Calculated properties

[RPBE//rev-vdW-DF2] reaction Si3H8* → SiH3SiHSiH3* + H* on Si-terminated PtSi(011) (axes b < a < c) precovered with 4.4 PF3 per nm², lateral cell area: 1.58 nm² (remark: the layer has a lower arrangement that the search missed; the search may have missed a lower arrangement of the layer; the reactant is unbound in this method, so this means little): activation energy from the adsorbed reactant = 0.84 eV